Simulation summary

La2InTe (space group Cmcm) by r2SCAN => lattice constant a 4.740 Å, lattice constant b 25.10 Å, lattice constant c 4.552 Å, density 6.380 g/cm³, mean distance to the nearest neighbour 3.173 Å
HfZr2Se3Te3 (space group P3m1), at 3 GPa by r²SCAN+D3(BJ) => lattice constant a 3.783 Å, lattice constant c 18.77 Å, density 7.001 g/cm³, mean distance to the nearest neighbour 2.752 Å, shortest distance from Hf to its first shell of neighbours 2.666 Å, longest distance from Hf to its first shell of neighbours 2.667 Å
ordered SnSe0.6Te0.4 (space group C2/m) by r2SCAN => lattice constant a 14.38 Å, lattice constant b 4.356 Å, lattice constant c 10.72 Å, density 6.166 g/cm³, mean distance to the nearest neighbour 2.999 Å, β of the conventional cell 119.4 °
Cs2Na2Mg4As3P (space group I4mm), at 4 GPa by r2SCAN => lattice constant a 6.124 Å, lattice constant c 16.06 Å, density 3.665 g/cm³, mean distance to the nearest neighbour 2.836 Å, shortest distance from Na to its first shell of neighbours 3.172 Å, longest distance from Na to its first shell of neighbours 3.223 Å